Simulation summary

* GeS$_6$Sb$_3$ [Cmc2$_1$], (111) face: r2SCAN+rVV10 surface energy σ 0.39 J/m²
* Ac$_3$P$_2$S [Immm], (001) face: r²SCAN surface energy σ 0.90 J/m²
* AlNdPt$_2$Si [P4/nmm], (100) face: r²SCAN surface energy σ 1.37 J/m²
* CoTe$_2$Th$_3$ [Cmcm], (010) face: r²SCAN surface energy σ 0.65 J/m²
* N$_7$Zr$_8$ [C2/m], (20$\bar{1}$) face: r²SCAN surface energy σ 1.61 J/m²
* V2InN [P63/mmc], (0001) surface: r²SCAN surface energy σ 1.82 J/m²
* Sr3CdO [P4/mmm, tetragonal], (201) surface: r2SCAN+rVV10 surface energy σ 0.71 J/m²
* LuPt2B [P6222], (11-21) surface: r²SCAN surface energy σ 1.84 J/m²
* FeN$_{32}$Ta$_{16}$Zn$_7$ [P1], (001) face: r²SCAN surface energy σ 1.45 J/m²
* Sc6Sb5Se [C2/m], (10-1) surface: r²SCAN surface energy σ 0.54 J/m²
* ordered Ba$_{0.875}$Ca$_{0.125}$WO$_4$ [I$\bar{4}$], (001) face: r²SCAN surface energy σ 0.43 J/m²
* N$_2$Nb$_3$ [R$\bar{3}$c], (10$\bar{1}$1) face: r²SCAN surface energy σ 2.48 J/m²
* AgAlMg$_2$Se$_4$ [I$\bar{4}$2m], (110) face: r²SCAN surface energy σ 0.50 J/m²
* AlO$_4$RbSi [Pnma], (100) face: r²SCAN surface energy σ 1.14 J/m²
* CdZnGe2Sb4 [I-4], (001) surface: r²SCAN surface energy σ 0.58 J/m²
* Ag$_4$P$_{10}$Sn [R3m], (20$\bar{2}$5) face: r²SCAN surface energy σ 0.62 J/m²
* dinickel germanide [Pnma], (210) face, no spin: r²SCAN surface energy σ 1.46 J/m²
* rutile-type tungsten(IV) oxide, (221) face: r²SCAN surface energy σ 1.58 J/m²
* Co$_8$VY$_3$ [R3m], (01$\bar{1}$5) face: r²SCAN surface energy σ 1.78 J/m²
* CPbZr$_2$ [P6$_3$/mmc], (10$\bar{1}$2) face: GGA-PBEsol surface energy σ 1.81 J/m²
* AsRhTi [Pnma], (013) face: r²SCAN surface energy σ 1.72 J/m²
* beta-molybdenum monoboride, (010) face: r²SCAN surface energy σ 2.80 J/m²
* Ba2SrPd [Pnma], (021) surface: r²SCAN surface energy σ 0.37 J/m²
* Hf$_2$IrMn$_3$ [R$\bar{3}$m], (20$\bar{2}$5) face: r²SCAN surface energy σ 2.38 J/m²